adlayer of dmbd on Ru(10-15), 1.35 nm² cell, dmbd: 2,3-dimethylbutadiene | rev-vdW-DF2 (remark: not checked against measurements) | mean adsorption energy per adsorbate (negative if bound) (0.7 per nm²): -3.17 eV | mean adsorption energy per adsorbate (negative if bound) (1.5 per nm²): -3.04 eV | mean adsorption energy per adsorbate (negative if bound) (2.2 per nm²): -2.58 eV | mean adsorption energy per adsorbate (negative if bound) (3.0 per nm²): -2.30 eV
CO overlayer on CsCl-structured RuSi(110) with both Ru and Si exposed, cell cross-section 0.97 nm^2 | RPBE//rev-vdW-DF2 (remark: not checked against measurements) | mean adsorption energy per adsorbate (negative if bound) (12.3 per nm²): -0.48 eV
an adlayer of C6H6 on Si-terminated tetragonal MoSi2(112), 1.65 nm² cell | r²SCAN+rVV10//rev-vdW-DF2 (remark: not checked against measurements; at best metastable in rev-vdW-DF2) | mean adsorption energy per adsorbate (negative if bound) (2.4 per nm²): -0.63 eV
layer of adsorbed NO on silicon-terminated TiSi2 (111) with the C54 structure (Strukturbericht), cell cross-section 1.36 nm^2 | RPBE//rev-vdW-DF2 (remark: not checked against measurements; at best metastable in rev-vdW-DF2; lies above a mixture of thinner and denser layers in rev-vdW-DF2) | mean adsorption energy per adsorbate (negative if bound) (5.9 per nm²): -1.36 eV
an adlayer of NH3 on Mo(111), 1.2 nm² cell | r²SCAN+rVV10//rev-vdW-DF2 | mean adsorption energy per adsorbate (negative if bound) (0.8 per nm²): -1.20 eV | mean adsorption energy per adsorbate (negative if bound) (3.3 per nm²): -1.08 eV | mean adsorption energy per adsorbate (negative if bound) (5.8 per nm²): -0.92 eV | mean adsorption energy per adsorbate (negative if bound) (7.5 per nm²): -0.80 eV | mean adsorption energy per adsorbate (negative if bound) (9.2 per nm²): -0.68 eV
CH3-covered Ir(211), cell cross-section 1.09 nm^2 | rev-vdW-DF2 (remark: the surface itself rearranges; at best metastable in rev-vdW-DF2; a forced packing, past saturation) | mean adsorption energy per adsorbate (negative if bound) (13.7 per nm²): -1.48 eV
AlCl-covered Ni(111), cell cross-section 0.85 nm^2 | r²SCAN+rVV10//rev-vdW-DF2 (remark: not checked against measurements; lies above a mixture of thinner and denser layers in rev-vdW-DF2) | mean adsorption energy per adsorbate (negative if bound) (2.4 per nm²): -3.35 eV
an adlayer of CH3 on Mo/N-terminated β-Mo2N(001), 1.08 nm² cell | r²SCAN+rVV10//rev-vdW-DF2 (remark: not checked against measurements) | mean adsorption energy per adsorbate (negative if bound) (9.3 per nm²): -2.07 eV | mean adsorption energy per adsorbate (negative if bound) (11.1 per nm²): -1.72 eV
AlCl-covered Cu(111), cell cross-section 0.9 nm^2 | optB88-vdW//rev-vdW-DF2 (remark: not checked against measurements; lies above a mixture of thinner and denser layers in rev-vdW-DF2) | mean adsorption energy per adsorbate (negative if bound) (3.3 per nm²): -2.18 eV | mean adsorption energy per adsorbate (negative if bound) (4.4 per nm²): -2.17 eV | mean adsorption energy per adsorbate (negative if bound) (7.8 per nm²): -2.23 eV
an adlayer of NH3 on Pt(111), 1.29 nm² cell | r²SCAN+rVV10//rev-vdW-DF2 | mean adsorption energy per adsorbate (negative if bound) (0.8 per nm²): -1.36 eV | mean adsorption energy per adsorbate (negative if bound) (3.1 per nm²): -1.10 eV | mean adsorption energy per adsorbate (negative if bound) (4.7 per nm²): -0.88 eV
an adlayer of CH3 on Si-terminated MnP-type RhSi(011) (axes b < a < c), 1.58 nm² cell | optB88-vdW//rev-vdW-DF2 (remark: not checked against measurements; the surface itself rearranges; at best metastable in rev-vdW-DF2; a forced packing, past saturation) | mean adsorption energy per adsorbate (negative if bound) (12.6 per nm²): -1.39 eV
NH3-covered Al-terminated RuAl(100), cell cross-section 1.07 nm^2 | rev-vdW-DF2 (remark: not checked against measurements; at best metastable in rev-vdW-DF2; the program warned about an electronic state) | mean adsorption energy per adsorbate (negative if bound) (8.4 per nm²): -0.55 eV
NO adsorbed on Al/Co-terminated CoAl(110), cell cross-section 0.91 nm^2 | rev-vdW-DF2 (remark: not checked against measurements) | mean adsorption energy per adsorbate (negative if bound) (15.4 per nm²): -1.74 eV | mean adsorption energy per adsorbate (negative if bound) (17.6 per nm²): -1.48 eV
PF3-covered Rh(111), cell cross-section 1.01 nm^2 | RPBE//rev-vdW-DF2 | mean adsorption energy per adsorbate (negative if bound) (1.0 per nm²): -1.20 eV | mean adsorption energy per adsorbate (negative if bound) (2.0 per nm²): -1.19 eV | mean adsorption energy per adsorbate (negative if bound) (3.0 per nm²): -1.19 eV | mean adsorption energy per adsorbate (negative if bound) (4.0 per nm²): -1.19 eV | mean adsorption energy per adsorbate (negative if bound) (5.0 per nm²): -0.84 eV | mean adsorption energy per adsorbate (negative if bound) (6.0 per nm²): -0.45 eV
NO-covered Si-terminated Mo5Si3(110), cell cross-section 1.01 nm^2 | RPBE//rev-vdW-DF2 (remark: not checked against measurements; the surface itself rearranges) | mean adsorption energy per adsorbate (negative if bound) (9.9 per nm²): -1.15 eV | mean adsorption energy per adsorbate (negative if bound) (10.9 per nm²): -1.08 eV
NO-covered W(110), cell cross-section 1.14 nm^2 | rev-vdW-DF2 (remark: a forced packing, past saturation) | mean adsorption energy per adsorbate (negative if bound) (18.4 per nm²): -1.88 eV
adsorbed CH3 layer on Sc/Si-terminated ScSi(010) (lattice constants c < a < b), cell cross-section 1.16 nm^2 | r²SCAN+rVV10//rev-vdW-DF2 (remark: not checked against measurements; the surface itself rearranges) | mean adsorption energy per adsorbate (negative if bound) (10.3 per nm²): -1.56 eV | mean adsorption energy per adsorbate (negative if bound) (11.2 per nm²): -1.42 eV
P(CH3)3/θ-CuAl2(001), Al-terminated surface, cell cross-section 1.46 nm^2 | optB88-vdW//rev-vdW-DF2 (remark: not checked against measurements) | mean adsorption energy per adsorbate (negative if bound) (0.7 per nm²): -1.23 eV | mean adsorption energy per adsorbate (negative if bound) (1.4 per nm²): -1.19 eV | mean adsorption energy per adsorbate (negative if bound) (2.1 per nm²): -1.15 eV | mean adsorption energy per adsorbate (negative if bound) (2.7 per nm²): -1.13 eV
an adlayer of NO on Ni-terminated δ-Ni2Si(100) (axes b < a < c), 1.05 nm² cell | RPBE//rev-vdW-DF2 (remark: not checked against measurements; the surface itself rearranges) | mean adsorption energy per adsorbate (negative if bound) (11.5 per nm²): -0.89 eV | mean adsorption energy per adsorbate (negative if bound) (13.4 per nm²): -0.74 eV
C6H6(ads) on tetragonal WSi2(112), Si termination, cell cross-section 1.66 nm^2 | RPBE//rev-vdW-DF2 (remark: not checked against measurements; at best metastable in rev-vdW-DF2; a forced packing, past saturation) | mean adsorption energy per adsorbate (negative if bound) (4.8 per nm²): 2.36 eV
CO adsorbed on Al/Ir-terminated IrAl(110), cell cross-section 1.02 nm^2 | optB88-vdW//rev-vdW-DF2 (remark: not checked against measurements; a forced packing, past saturation) | mean adsorption energy per adsorbate (negative if bound) (12.7 per nm²): -1.13 eV | mean adsorption energy per adsorbate (negative if bound) (13.7 per nm²): -0.99 eV | mean adsorption energy per adsorbate (negative if bound) (15.6 per nm²): -0.76 eV